Simulation summary

r2SCAN+rVV10//rev-vdW-DF2 gives Pt(111) with adsorbed AlH3(N(CH3)3) (remark: the same calculation in rev-vdW-DF2 missed its lab check on binding energies) a harmonic ΔG_ads at 200 °C, 10 Pa of 0.48 eV, a harmonic ΔG_ads at 300 °C, 10 Pa of 0.71 eV and a harmonic ΔG_ads at 400 °C, 10 Pa of 0.94 eV.
r²SCAN predicts that an O atom (bonded to 3 In and 1 Zn; 2.68 Å from the defect) at interstitial H (charge -1; as a hydroxyl; nearest metals Zn at 2.4 Å, In at 2.6 Å, In at 2.7 Å, Ga at 2.9 Å and Zn at 2.9 Å) in amorphous InGaZnO_x (In/Ga/Zn molar ratio 1/1/2) (remark: not checked against measurements; a learned potential made the glass; it may ionize in a larger cell; metals trap two of the electrons, and in HSE06 such forms are almost never as stable as charge +1; includes a lasting rearrangement of the glass; without the cell's charged background, about 0.2 eV higher per unit of positive charge; with the core hole its sign may differ) has an O 1s binding energy shift in the initial-state approximation, relative to the O mean in the pristine film of -0.08 eV and a defect-induced initial-state shift in the O 1s binding energy of the same atom of 0.20 eV.
harmonic transition-state theory on RPBE//rev-vdW-DF2 gives the reaction AlCpCl* → AlCl* + (Cp)* on Al/Ru-terminated RuAl(110) (remark: an adsorbate's ring lies on the surface, and has nearly left its metal) a log10 k_fwd (s⁻¹) at 200 °C of 11.8, a log10 k_fwd (s⁻¹) at 300 °C of 12.0 and a log10 k_fwd (s⁻¹) at 400 °C of 12.2.
LAK with a full core hole on r2SCAN geometries gives an O atom (neighbours Ga at 1.83 Å (which has 4 O), In at 2.11 Å (5 O), Zn at 2.18 Å (4 O), In at 2.33 Å (6 O); 1.65 Å from the defect) at an O vacancy (charge +2; the missing O was bonded to 1 In, 2 Ga and 1 Zn; nearest metals Zn at 2.2 Å, Ga at 2.3 Å, Ga at 2.4 Å, In at 2.5 Å and Zn at 3.4 Å) in amorphous InGaZnO_x (In/Ga/Zn molar ratio 3/1/2) (remark: such values missed their lab check; a learned potential made the glass) an O K-edge XAS onset shift vs. the same atom in the defect-free structure of 0.25 eV and a shift in the center of gravity of the O K-edge absorption relative to the same atom without the defect of -0.23 eV.
G0W0@ωB97X-D3(BJ)//ωB97X-D3(BJ) predicts that gaseous Sb(SH) (name: (sulfanyl)antimony) (remark: not checked against measurements) has an electron binding energy of occupied level 7, numbered downward from the highest with degenerate levels taken together of 14.1 eV, an electron binding energy of occupied level 8, numbered downward from the highest with degenerate levels taken together of 15.9 eV, an electron binding energy of occupied level 9, numbered downward from the highest with degenerate levels taken together of 17.2 eV and an electron binding energy of occupied level 10, numbered downward from the highest with degenerate levels taken together of 22.6 eV.
r2SCAN molecular dynamics predicts that a recoiling Al atom in AlN in P63mc (wurtzite structure, bonded to 4 N, 192-atom cell at 0 K, kicked about 3° off [000-1], 69° from pointing at a bonded neighbour, on a line that passes 0.2 Å from the N atom 3.1 Å ahead) has a greatest distance of the primary recoil atom from its original site for an initial kinetic energy of 11.9 eV of 1.53 angstrom, a greatest distance of the primary recoil atom from its original site for an initial kinetic energy of 14.3 eV of 1.61 angstrom, a greatest distance of the primary recoil atom from its original site for an initial kinetic energy of 17.2 eV of 1.69 angstrom, a greatest distance of the primary recoil atom from its original site for an initial kinetic energy of 20.6 eV of 1.77 angstrom, a greatest distance of the primary recoil atom from its original site for an initial kinetic energy of 24.8 eV of 1.85 angstrom and a greatest distance of the primary recoil atom from its original site for an initial kinetic energy of 29.7 eV of 1.93 angstrom.
rev-vdW-DF2 gives the band of the O-H stretch of hydrogen-bonded OH bonded to Si (the 2nd highest in wavenumber of 3 such; one mode per cell) at the reacting site after the step O-H* + Si(nPr)(OMe)3 → O-Si(OMe)3* + C3H8 on α-cristobalite SiO2(101) with a single-silanol density of 4.9 nm⁻² (supercell cross-section 1.6 nm²) (remark: the product may have lower forms) a ⟨d⟩ of the stretching bonds of 0.984 angstrom.
RPBE at r2SCAN's lattice predicts that the Y–H complex (Y_Ti–H_i) in anatase (TiO2) (charge 0, C1 but nearly Cs symmetry, local vibrational mode: the highest of 2, mainly a stretch of O-H) has a harmonic wavenumber of 3562 1/cm.